Calculated properties

HSE06@PBE run on ordered Sn0.5Si0.5O2 in P-421m, #113, (100) surface, 4.4 Å film finished: electron affinity = 4.69 eV
r²SCAN+D3(BJ)-ATM run on NbNaO3, (10-11)-cut slab, about 9 Å thick finished: electron affinity = 2.45 eV
DFT (PBEsol) run on CuAgClBr in P3m1, #156, (11-20) surface, 4.0 Å film finished: electron affinity = 3.64 eV
DFT (PBE) run on BiSb3SeTe5 in Cm, #8, (010) surface, 8.5 Å film finished: electron affinity = 4.00 eV
r²SCAN+D3(BJ)-ATM run on TiPBr in P3m1, #156, 2D sheet, 1 layer (remark: doubtful) finished: electron affinity = 4.15 eV
DFT (PBE) run on orthorhombic ZnGeN2, (100) surface, 8.3 Å film finished: electron affinity = 4.42 eV
DFT (LDA) run on BiSb3Se3Te3 in Cm, sheet, 1 layer finished: electron affinity = 4.84 eV
DFT (PBEsol) run on InGaAs2 in P3m1, (11-20) surface, 8.3 Å film finished: electron affinity = 3.92 eV